gaseous Co(CO)2(NO)(py), name: dicarbonyl(nitrosyl)(pyridine)cobalt by G0W0@ωB97X-D3(BJ)//ωB97X-D3(BJ) (remark: not checked against measurements; spin-contaminated) → electron binding energy of occupied level 1, numbered downward from the highest with degenerate levels taken together 7.2 eV, electron binding energy of occupied level 2, numbered downward from the highest with degenerate levels taken together 7.4 eV, electron binding energy of occupied level 3, numbered downward from the highest with degenerate levels taken together 8.0 eV, electron binding energy of occupied level 4, numbered downward from the highest with degenerate levels taken together 8.3 eV, electron binding energy of occupied level 5, numbered downward from the highest with degenerate levels taken together 9.1 eV, electron binding energy of occupied level 6, numbered downward from the highest with degenerate levels taken together 10.4 eV
gaseous LuI, name: lutetium monoiodide by G0W0@ωB97X-D3(BJ)//ωB97X-D3(BJ) (remark: not checked against measurements) → electron binding energy of occupied level 1, numbered downward from the highest with degenerate levels taken together 6.9 eV, electron binding energy of occupied level 2, numbered downward from the highest with degenerate levels taken together 9.8 eV, electron binding energy of occupied level 3, numbered downward from the highest with degenerate levels taken together 10.8 eV, electron binding energy of occupied level 4, numbered downward from the highest with degenerate levels taken together 17.7 eV, electron binding energy of occupied level 5, numbered downward from the highest with degenerate levels taken together 20.3 eV, electron binding energy of occupied level 6, numbered downward from the highest with degenerate levels taken together 37.6 eV
gaseous GeMe(SiH3), name: methyl(silyl)germanium by G0W0@ωB97X-D3(BJ)//ωB97X-D3(BJ) → electron binding energy of occupied level 1, numbered downward from the highest with degenerate levels taken together 8.3 eV, electron binding energy of occupied level 2, numbered downward from the highest with degenerate levels taken together 10.1 eV, electron binding energy of occupied level 3, numbered downward from the highest with degenerate levels taken together 12.3 eV, electron binding energy of occupied level 4, numbered downward from the highest with degenerate levels taken together 14.3 eV, electron binding energy of occupied level 5, numbered downward from the highest with degenerate levels taken together 15.5 eV, electron binding energy of occupied level 6, numbered downward from the highest with degenerate levels taken together 17.9 eV
gaseous HfF2(NH3), name: amminedifluorohafnium by G0W0@ωB97X-D3(BJ)//ωB97X-D3(BJ) (remark: not checked against measurements; the spin-orbit correction may lower a closed shell slightly too much) → electron binding energy of occupied level 1, numbered downward from the highest with degenerate levels taken together 6.2 eV, electron binding energy of occupied level 2, numbered downward from the highest with degenerate levels taken together 13.7 eV, electron binding energy of occupied level 3, numbered downward from the highest with degenerate levels taken together 14.0 eV, electron binding energy of occupied level 4, numbered downward from the highest with degenerate levels taken together 14.5 eV, electron binding energy of occupied level 5, numbered downward from the highest with degenerate levels taken together 15.1 eV, electron binding energy of occupied level 6, numbered downward from the highest with degenerate levels taken together 15.4 eV
gaseous allyl, name: allyl radical by G0W0@ωB97X-D3(BJ)//ωB97X-D3(BJ) (remark: not checked against measurements) → electron binding energy of occupied level 1, numbered downward from the highest with degenerate levels taken together 8.1 eV, electron binding energy of occupied level 2, numbered downward from the highest with degenerate levels taken together 10.7 eV, electron binding energy of occupied level 3, numbered downward from the highest with degenerate levels taken together 11.8 eV, electron binding energy of occupied level 4, numbered downward from the highest with degenerate levels taken together 13.2 eV, electron binding energy of occupied level 5, numbered downward from the highest with degenerate levels taken together 13.8 eV, electron binding energy of occupied level 6, numbered downward from the highest with degenerate levels taken together 15.2 eV
gaseous GaFBr, name: bromofluorogallium by G0W0@ωB97X-D3(BJ)//ωB97X-D3(BJ) (remark: not checked against measurements) → electron binding energy of occupied level 1, numbered downward from the highest with degenerate levels taken together 9.5 eV, electron binding energy of occupied level 2, numbered downward from the highest with degenerate levels taken together 11.4 eV, electron binding energy of occupied level 3, numbered downward from the highest with degenerate levels taken together 12.9 eV, electron binding energy of occupied level 4, numbered downward from the highest with degenerate levels taken together 13.7 eV, electron binding energy of occupied level 5, numbered downward from the highest with degenerate levels taken together 14.4 eV, electron binding energy of occupied level 6, numbered downward from the highest with degenerate levels taken together 14.5 eV
gaseous MoCl2I, name: dichloroiodomolybdenum by G0W0@ωB97X-D3(BJ)//ωB97X-D3(BJ) (remark: not checked against measurements) → electron binding energy of occupied level 1, numbered downward from the highest with degenerate levels taken together 8.9 eV, electron binding energy of occupied level 2, numbered downward from the highest with degenerate levels taken together 9.2 eV, electron binding energy of occupied level 3, numbered downward from the highest with degenerate levels taken together 9.7 eV, electron binding energy of occupied level 4, numbered downward from the highest with degenerate levels taken together 10.4 eV, electron binding energy of occupied level 5, numbered downward from the highest with degenerate levels taken together 11.3 eV, electron binding energy of occupied level 6, numbered downward from the highest with degenerate levels taken together 11.5 eV
gaseous BiF, name: bismuth monofluoride by G0W0@ωB97X-D3(BJ)//ωB97X-D3(BJ) (remark: not checked against measurements) → electron binding energy of occupied level 1, numbered downward from the highest with degenerate levels taken together 8.7 eV, electron binding energy of occupied level 2, numbered downward from the highest with degenerate levels taken together 13.2 eV, electron binding energy of occupied level 3, numbered downward from the highest with degenerate levels taken together 13.4 eV, electron binding energy of occupied level 4, numbered downward from the highest with degenerate levels taken together 13.7 eV, electron binding energy of occupied level 5, numbered downward from the highest with degenerate levels taken together 13.8 eV, electron binding energy of occupied level 6, numbered downward from the highest with degenerate levels taken together 18.0 eV
gaseous RuO4, name: ruthenium tetroxide by G0W0@ωB97X-D3(BJ)//ωB97X-D3(BJ) (remark: not checked against measurements) → electron binding energy of occupied level 1, numbered downward from the highest with degenerate levels taken together 12.6 eV, electron binding energy of occupied level 2, numbered downward from the highest with degenerate levels taken together 13.4 eV, electron binding energy of occupied level 3, numbered downward from the highest with degenerate levels taken together 13.9 eV, electron binding energy of occupied level 4, numbered downward from the highest with degenerate levels taken together 17.6 eV, electron binding energy of occupied level 5, numbered downward from the highest with degenerate levels taken together 17.8 eV, electron binding energy of occupied level 6, numbered downward from the highest with degenerate levels taken together 30.3 eV
gaseous Ir(OH), name: hydroxoiridium by G0W0@ωB97X-D3(BJ)//ωB97X-D3(BJ) (remark: not checked against measurements) → electron binding energy of occupied level 1, numbered downward from the highest with degenerate levels taken together 8.2 eV, electron binding energy of occupied level 2, numbered downward from the highest with degenerate levels taken together 8.8 eV, electron binding energy of occupied level 3, numbered downward from the highest with degenerate levels taken together 9.0 eV, electron binding energy of occupied level 4, numbered downward from the highest with degenerate levels taken together 9.2 eV, electron binding energy of occupied level 5, numbered downward from the highest with degenerate levels taken together 9.6 eV, electron binding energy of occupied level 6, numbered downward from the highest with degenerate levels taken together 9.9 eV
gaseous TaCl4(dmae), name: tetrachloro(2-dimethylaminoethoxo)tantalum by G0W0@ωB97X-D3(BJ)//ωB97X-D3(BJ) (remark: not checked against measurements) → electron binding energy of occupied level 1, numbered downward from the highest with degenerate levels taken together 10.4 eV, electron binding energy of occupied level 2, numbered downward from the highest with degenerate levels taken together 10.7 eV, electron binding energy of occupied level 3, numbered downward from the highest with degenerate levels taken together 11.0 eV, electron binding energy of occupied level 4, numbered downward from the highest with degenerate levels taken together 11.0 eV, electron binding energy of occupied level 5, numbered downward from the highest with degenerate levels taken together 11.1 eV, electron binding energy of occupied level 6, numbered downward from the highest with degenerate levels taken together 11.4 eV
gaseous Hf(CF3)(NMe2)3, name: tris(dimethylamido)(trifluoromethyl)hafnium by G0W0@ωB97X-D3(BJ)//ωB97X-D3(BJ) (remark: not checked against measurements) → electron binding energy of occupied level 1, numbered downward from the highest with degenerate levels taken together 8.7 eV, electron binding energy of occupied level 2, numbered downward from the highest with degenerate levels taken together 8.8 eV, electron binding energy of occupied level 3, numbered downward from the highest with degenerate levels taken together 10.1 eV, electron binding energy of occupied level 4, numbered downward from the highest with degenerate levels taken together 11.5 eV, electron binding energy of occupied level 5, numbered downward from the highest with degenerate levels taken together 13.2 eV, electron binding energy of occupied level 6, numbered downward from the highest with degenerate levels taken together 13.4 eV
gaseous TaCl(OMe), name: chloro(methoxo)tantalum by G0W0@ωB97X-D3(BJ)//ωB97X-D3(BJ) (remark: not checked against measurements; a ground state's spin is unsure; spin-contaminated) → electron binding energy of occupied level 1, numbered downward from the highest with degenerate levels taken together 7.1 eV, electron binding energy of occupied level 2, numbered downward from the highest with degenerate levels taken together 7.8 eV, electron binding energy of occupied level 3, numbered downward from the highest with degenerate levels taken together 7.9 eV, electron binding energy of occupied level 4, numbered downward from the highest with degenerate levels taken together 11.7 eV, electron binding energy of occupied level 5, numbered downward from the highest with degenerate levels taken together 12.3 eV, electron binding energy of occupied level 6, numbered downward from the highest with degenerate levels taken together 12.7 eV
gaseous Te(vinyl)Cl, name: chloro(vinyl)tellurium by G0W0@ωB97X-D3(BJ)//ωB97X-D3(BJ) → electron binding energy of occupied level 1, numbered downward from the highest with degenerate levels taken together 8.1 eV
gaseous Fe(O2CH), name: (formato)iron by G0W0@ωB97X-D3(BJ)//ωB97X-D3(BJ) (remark: not checked against measurements; a ground state's spin is unsure) → electron binding energy of occupied level 1, numbered downward from the highest with degenerate levels taken together 7.7 eV, electron binding energy of occupied level 2, numbered downward from the highest with degenerate levels taken together 10.0 eV, electron binding energy of occupied level 3, numbered downward from the highest with degenerate levels taken together 11.3 eV, electron binding energy of occupied level 4, numbered downward from the highest with degenerate levels taken together 11.7 eV, electron binding energy of occupied level 5, numbered downward from the highest with degenerate levels taken together 11.7 eV, electron binding energy of occupied level 6, numbered downward from the highest with degenerate levels taken together 12.6 eV
gaseous Nb(NMe2)2, name: bis(dimethylamido)niobium by G0W0@ωB97X-D3(BJ)//ωB97X-D3(BJ) (remark: not checked against measurements) → electron binding energy of occupied level 1, numbered downward from the highest with degenerate levels taken together 6.0 eV, electron binding energy of occupied level 2, numbered downward from the highest with degenerate levels taken together 6.3 eV, electron binding energy of occupied level 3, numbered downward from the highest with degenerate levels taken together 6.4 eV, electron binding energy of occupied level 4, numbered downward from the highest with degenerate levels taken together 8.2 eV, electron binding energy of occupied level 5, numbered downward from the highest with degenerate levels taken together 8.7 eV, electron binding energy of occupied level 6, numbered downward from the highest with degenerate levels taken together 10.9 eV
gaseous MeSO3H, name: methanesulfonic acid by G0W0@ωB97X-D3(BJ)//ωB97X-D3(BJ) → electron binding energy of occupied level 1, numbered downward from the highest with degenerate levels taken together 11.9 eV, electron binding energy of occupied level 2, numbered downward from the highest with degenerate levels taken together 12.4 eV, electron binding energy of occupied level 3, numbered downward from the highest with degenerate levels taken together 13.1 eV, electron binding energy of occupied level 4, numbered downward from the highest with degenerate levels taken together 14.0 eV, electron binding energy of occupied level 5, numbered downward from the highest with degenerate levels taken together 15.4 eV, electron binding energy of occupied level 6, numbered downward from the highest with degenerate levels taken together 15.9 eV
gaseous Cr(OAc)3, name: tris(acetato)chromium by G0W0@ωB97X-D3(BJ)//ωB97X-D3(BJ) (remark: not checked against measurements) → electron binding energy of occupied level 1, numbered downward from the highest with degenerate levels taken together 10.3 eV, electron binding energy of occupied level 2, numbered downward from the highest with degenerate levels taken together 11.1 eV, electron binding energy of occupied level 3, numbered downward from the highest with degenerate levels taken together 11.4 eV, electron binding energy of occupied level 4, numbered downward from the highest with degenerate levels taken together 11.6 eV, electron binding energy of occupied level 5, numbered downward from the highest with degenerate levels taken together 11.7 eV, electron binding energy of occupied level 6, numbered downward from the highest with degenerate levels taken together 12.2 eV
gaseous TaF5(NH3), name: amminepentafluorotantalum by G0W0@ωB97X-D3(BJ)//ωB97X-D3(BJ) (remark: not checked against measurements) → electron binding energy of occupied level 1, numbered downward from the highest with degenerate levels taken together 13.9 eV, electron binding energy of occupied level 2, numbered downward from the highest with degenerate levels taken together 14.1 eV, electron binding energy of occupied level 3, numbered downward from the highest with degenerate levels taken together 14.8 eV, electron binding energy of occupied level 4, numbered downward from the highest with degenerate levels taken together 15.3 eV, electron binding energy of occupied level 5, numbered downward from the highest with degenerate levels taken together 15.6 eV, electron binding energy of occupied level 6, numbered downward from the highest with degenerate levels taken together 16.4 eV
gaseous AlH2(NEt2), name: (diethylamido)dihydridoaluminium by G0W0@ωB97X-D3(BJ)//ωB97X-D3(BJ) → electron binding energy of occupied level 1, numbered downward from the highest with degenerate levels taken together 8.7 eV
gaseous In(MeCp), name: (methylcyclopentadienyl)indium by G0W0@ωB97X-D3(BJ)//ωB97X-D3(BJ) → electron binding energy of occupied level 1, numbered downward from the highest with degenerate levels taken together 8.2 eV
gaseous LaH(OiPr)2, name: hydridodiisopropoxolanthanum by G0W0@ωB97X-D3(BJ)//ωB97X-D3(BJ) (remark: not checked against measurements) → electron binding energy of occupied level 1, numbered downward from the highest with degenerate levels taken together 8.2 eV, electron binding energy of occupied level 2, numbered downward from the highest with degenerate levels taken together 9.7 eV, electron binding energy of occupied level 3, numbered downward from the highest with degenerate levels taken together 12.5 eV, electron binding energy of occupied level 4, numbered downward from the highest with degenerate levels taken together 12.8 eV, electron binding energy of occupied level 5, numbered downward from the highest with degenerate levels taken together 12.9 eV, electron binding energy of occupied level 6, numbered downward from the highest with degenerate levels taken together 13.6 eV
gaseous Ti(NCO)(NMe2)3, name: tris(dimethylamido)(isocyanato)titanium by G0W0@ωB97X-D3(BJ)//ωB97X-D3(BJ) (remark: not checked against measurements) → electron binding energy of occupied level 1, numbered downward from the highest with degenerate levels taken together 8.6 eV, electron binding energy of occupied level 2, numbered downward from the highest with degenerate levels taken together 10.1 eV, electron binding energy of occupied level 3, numbered downward from the highest with degenerate levels taken together 11.3 eV, electron binding energy of occupied level 4, numbered downward from the highest with degenerate levels taken together 11.5 eV, electron binding energy of occupied level 5, numbered downward from the highest with degenerate levels taken together 13.2 eV, electron binding energy of occupied level 6, numbered downward from the highest with degenerate levels taken together 14.0 eV
gaseous Ge(vinyl)4, name: tetravinylgermane by G0W0@ωB97X-D3(BJ)//ωB97X-D3(BJ) → electron binding energy of occupied level 1, numbered downward from the highest with degenerate levels taken together 9.9 eV, electron binding energy of occupied level 2, numbered downward from the highest with degenerate levels taken together 10.1 eV, electron binding energy of occupied level 3, numbered downward from the highest with degenerate levels taken together 10.9 eV, electron binding energy of occupied level 4, numbered downward from the highest with degenerate levels taken together 11.1 eV, electron binding energy of occupied level 5, numbered downward from the highest with degenerate levels taken together 13.3 eV, electron binding energy of occupied level 6, numbered downward from the highest with degenerate levels taken together 14.0 eV